Calculated properties

AlInGa4P4As2 (No. 8) / PBE+D4 / electron effective mass: 0.10 m_e
Ga2SeS (P-6m2), -1.2% biaxial strain in the (0001) plane / GLLB-SC / electron effective mass: 0.60 m_e
Rb$_2$Co$_3$S$_4$ (Fmmm) / WC (remark: doubtful) / electron effective mass: 3.00 m_e
4H-stannic sulfide / PBE+D3(BJ) / electron effective mass: 0.37 m_e
strontium magnesium tungstate (P4/mcc) / revPBE (remark: doubtful) / electron effective mass: 1.41 m_e
GeSiN$_2$O (Cm) / DFT (LDA) / electron effective mass: 0.59 m_e
Sc$_3$TaO$_7$ (C222$_1$), -1% equibiaxial strain in (001) / DFT (PBE) / electron effective mass: 1.44 m_e
defect chalcopyrite CdAl2S4 (I-4), -1.2% biaxial strain in the (110) plane / DFT (PBEsol) / electron effective mass: 0.28 m_e
Zn$_4$Se$_2$STe (Pm), +1.5% equibiaxial strain in (010) / DFT (PBE) / electron effective mass: 0.11 m_e
ordered W$_{0.5}$Mo$_{0.5}$S$_2$ (P$\bar{6}$m2), [1$\bar{1}$00], [0001] shear strain component = +3.6% / DFT (LDA) (remark: doubtful) / electron effective mass: 0.52 m_e
PbSnPSb (R3m) / RPBE / electron effective mass: 0.38 m_e
BeZnSeTe (P3m1) / DFT (PBEsol) / electron effective mass: 0.21 m_e
Ga$_3$PAs$_2$ (P3m1), [0001], [1$\bar{1}$00] shear strain component = +0.75% / RPBE / electron effective mass: 0.05 m_e
YGa2AlN4 (P-42m) / DFT (PBE) / electron effective mass: 0.20 m_e
hafnium(IV) silicate (Fmmm), +1.2% equibiaxial strain in (100) / DFT (LDA) (remark: doubtful) / electron effective mass: 1.19 m_e
zirconium orthogermanate (P$\bar{4}$2$_1$m) / DFT (PBE) / electron effective mass: 0.77 m_e